{"compound": "Mn3Sn", "space_group": "Fm-3m, No. 225", "method": "LDA", "remark": "not the ground state; doubtful: it includes the strain energy of another functional's geometry", "total energy with respect to the P63/mmc structure [meV atom⁻¹]": 89.00}
{"compound": "CoNi2Sn", "space_group": "P4/mmm, No. 123", "method": "PBEsol", "density of states within about 0.2 eV of the Fermi energy [states/eV per atom]": 1.018, "mean carrier speed at the Fermi energy [10⁵ m/s]": 1.715, "DOS spin polarization near E_F [%]": -66.92, "maximum atom-resolved spin moment [Bohr magnetons]": 0.772}
{"compound": "HfWAg", "space_group": "P4/nmm", "method": "r2SCAN", "average volume per atom [Å³ per atom]": 17.9}
{"compound": "CSe2", "space_group": "P4_2/mnm, No. 136", "method": "GLLB-SC", "remark": "doubtful", "directionally averaged hole effective mass (harmonic mean) [m_0]": 1.048}
{"compound": "SrCuO2", "space_group": "Cmmm", "system": "on the lattice of SrAgO2", "method": "vdW-DF-cx", "density of states within about 0.2 eV of the Fermi energy [states/eV per atom]": 0.601}
{"compound": "AgAlS2", "space_group": "P3m1, No. 156", "system": "strained +3% in shear between [1-100] and [0001]", "method": "PBEsol", "remark": "doubtful", "effective mass of electrons [m_0]": 0.37}
{"compound": "Ag2CdSiS2Se2", "space_group": "C2, No. 5", "system": "+1.6% isotropic strain within the (001) plane", "method": "TASK", "calculated lowest direct band-gap energy E_dir [eV]": 2.073}
{"compound": "Zn2CoSn", "space_group": "P6_3/mmc, No. 194", "method": "r2SCAN", "enthalpy of formation [eV per atom]": 0.08}